Computed values

MACE-MPA-0 (machine-learned potential) gives the (010) surface of PtNiGeSi (P21/m) (7.1 Å film) an E_surf of 1.3 J/m2.